| compound | symmetry | system | theory | remark | result |
|---|---|---|---|---|---|
| rock-salt TiN | Fm-3m | +1.6% uniaxial strain along [111] | MEAM (force field) | - | strain energy 2.945 meV/atom; uniaxial stress σ (positive in tension) 6.252 GPa |
| zinc-blende AlAs | #216 | -4.5% biaxial strain in the (001) plane, other dimensions held | DFT (PBE) | - | strain energy 50.70 meV/atom; mean in-plane normal stress in the tension-positive convention -8.368 GPa |
| AlCr2Ti2N3 | #186 | -4.5% biaxial strain in the (0001) plane, other dimensions held | MACE-MPA-0 (machine-learned potential) | - | strain energy 67.11 meV/atom; mean in-plane normal stress in the tension-positive convention -26.16 GPa |
| BiSbS3 | - | 2D sheet, +1.5% uniaxial strain in its plane, at right angles to a shortest lattice vector, other dimensions held | PET-OMat-S (machine-learned potential) | - | strain energy 1.227 meV/atom; uniaxial stress (tension positive) 0.947 N/m |
| BaSb2O6 | #162 | -0.8% biaxial strain in the (0001) plane | SevenNet-0 (machine-learned potential) | - | strain energy 1.491 meV/atom; mean in-plane normal stress in the tension-positive convention -1.837 GPa |
| Heusler InNi2Mg | - | -1.5% biaxial strain in the (001) plane | MACE-MPA-0 (machine-learned potential) | - | strain energy 1.697 meV/atom; mean in-plane normal stress in the tension-positive convention -1.170 GPa |
| ZrHf3O8 | #38 | -0.5% uniaxial strain along [001] | DFT (PBE) | - | strain energy 0.297 meV/atom; uniaxial stress σ (positive in tension) -1.331 GPa |
| GaInO3 | #148 | -2.4% uniaxial strain along [1-100] | PET-OMat-S (machine-learned potential) | - | strain energy 4.469 meV/atom; uniaxial stress σ (positive in tension) -5.072 GPa |
| In2O3 | #12 | -1% uniaxial strain along [001] | DFT (PBEsol) | - | strain energy 0.619 meV/atom; uniaxial stress σ (positive in tension) -1.244 GPa |
| Si2GeSn | P-4m2 | +1% biaxial strain in the (110) plane, other dimensions held | GFN1-xTB (tight binding) | - | strain energy 2.438 meV/atom; mean in-plane normal stress in the tension-positive convention 1.537 GPa |
| Ti2CN | #166 | -0.8% uniaxial strain along [0001] | PET-MAD-S 1.6 (machine-learned potential) | - | strain energy 0.741 meV/atom; uniaxial stress σ (positive in tension) -2.959 GPa |
| Sn3SeTe2 | #164 | -2.25% biaxial strain in the (0001) plane | PET-OMAD-S (machine-learned potential) | - | strain energy 4.505 meV/atom; mean in-plane normal stress in the tension-positive convention -1.067 GPa |
| V3Ga3N8 | #174 | -1.6% uniaxial strain along [11-20] | DFT (PBEsol) | - | strain energy 1.006 meV/atom; uniaxial stress σ (positive in tension) -1.556 GPa |
| rock-salt VC | - | +2% biaxial strain in the (001) plane, other dimensions held | PET-OMat-S (machine-learned potential) | - | strain energy 16.12 meV/atom; mean in-plane normal stress in the tension-positive convention 13.69 GPa |
| GeSi5N8 | Pm | +3% biaxial strain in the (001) plane, other dimensions held | MACE-MPA-0 (machine-learned potential) | - | strain energy 30.25 meV/atom; mean in-plane normal stress in the tension-positive convention 13.64 GPa |
| AlCl3 | #12 | -0.75% biaxial strain in the (001) plane | MACE-MPA-0+D3(BJ) (machine-learned potential) | - | strain energy 0.717 meV/atom; mean in-plane normal stress in the tension-positive convention -0.675 GPa |
| Ti4TaC5 | #166 | +0.75% biaxial strain in the (0001) plane | GFN1-xTB (tight binding) | - | strain energy 1.782 meV/atom; mean in-plane normal stress in the tension-positive convention 3.861 GPa |
| FeLiPO4 | #148 | +1.5% biaxial strain in the (0001) plane | PET-OMat-S (machine-learned potential) | not the ground state | strain energy 2.936 meV/atom; mean in-plane normal stress in the tension-positive convention 2.591 GPa |
| ScBN2 | #12 | +2.4% biaxial strain in the (001) plane, other dimensions held | DFT (PBE) | doubtful | strain energy 19.05 meV/atom |
| Ti3SrBa2O9 | #123 | -1.5% uniaxial strain along [100] | PET-OMat-S (machine-learned potential) | - | strain energy 2.230 meV/atom; uniaxial stress σ (positive in tension) -3.754 GPa |
| B2TaNbO8 | #119 | +2% uniaxial strain along [110] | MACE-MPA-0 (machine-learned potential) | - | strain energy 2.357 meV/atom; uniaxial stress σ (positive in tension) 4.133 GPa |
| HfSSe | C2/m | +1.2% shear strain between [010] and [100] | PET-OMat-S+D3(BJ) (machine-learned potential) | - | strain energy 0.205 meV/atom; σ_shear 0.225 GPa |
| Al2InScN4 | #82 | +2.4% uniaxial strain along [001] | r2SCAN meta-GGA | - | strain energy 2.383 meV/atom; uniaxial stress σ (positive in tension) 2.672 GPa |
| CrVCl6 | - | 2D sheet, +1.5% biaxial strain in its plane | CHGNet 0.3.0 (machine-learned potential) | - | strain energy 1.340 meV/atom; average in-plane stress (tensile positive) 0.362 N/m |
| K2CdSe2O6 | R-3m | -0.5% biaxial strain in the (0001) plane | DFT (PBEsol) | - | strain energy 0.324 meV/atom; mean in-plane normal stress in the tension-positive convention -0.659 GPa |
| Fe3Co2Pt | P-3m1 | +2.25% shear strain between [11-20] and [0001] | PET-OMat-S (machine-learned potential) | - | strain energy 0.484 meV/atom; σ_shear 0.623 GPa |
| Zr3HfO8 | #111 | +2% biaxial strain in the (001) plane | DFT (PBEsol) | - | strain energy 14.76 meV/atom; mean in-plane normal stress in the tension-positive convention 10.77 GPa |
| Ba2CsAsBr2 | #187 | +1.5% biaxial strain in the (0001) plane | DFT (PBEsol) | - | strain energy 2.502 meV/atom; mean in-plane normal stress in the tension-positive convention 0.688 GPa |
| anatase TiO2 | I41/amd | +3% biaxial strain in the (001) plane | GFN1-xTB (tight binding) | - | strain energy 11.52 meV/atom; mean in-plane normal stress in the tension-positive convention 5.932 GPa |
| orthorhombic Cu3LaBa2O7 | - | +2% uniaxial strain along [001] | DFT (PBEsol) | - | strain energy 1.956 meV/atom |
| GaIn7Te4Se4 | #6 | +2% uniaxial strain along [100], other dimensions held | rev-vdW-DF2 | - | strain energy 2.102 meV/atom; uniaxial stress σ (positive in tension) 1.058 GPa |
| Pb3Ti2SnO9 | P4mm | +1.5% biaxial strain in the (001) plane | DFT (PBE) | doubtful: it includes the strain energy of another functional's geometry | strain energy 0.611 meV/atom |